Calculated properties

pristine NiSi(010) in the Pnma setting with b as the smallest lattice parameter, surface Ni atom (bonded to H and 5 Si, and to Si of the adsorbate; 0.2 Å above the adsorbate-free surface's top heavy atom) beside intact adsorbed SiH2(NMe2)2, coverage 0.89 per nm² by r²SCAN ΔSCF on r²SCAN+rVV10 geometries (remark: its lab check passed, but had no case like this; the thin slab distorts; the surface is metastable, as it has a lower form; its calibration, in a metal, may not carry over) -> Ni 2p3/2 XPS peak position on a Fermi-referenced binding-energy scale calibrated with one measured line 853.22 eV
bare NiAl(110), surface Ni atom (bonded to 6 Al and 4 Ni, and to Ti of the adsorbate; 0.1 Å below the adsorbate-free surface's top heavy atom; one of 2 alike) beside intact adsorbed Ti(NMe2)4, coverage 1.08 per nm² by RPBE ΔSCF on r²SCAN+rVV10 geometries (remark: its lab check passed, but had no case like this) -> Ni 2p3/2 XPS peak position on a Fermi-referenced binding-energy scale calibrated with one measured line 852.66 eV, ΔBE(Ni 2p3/2) vs. the substrate peak -0.22 eV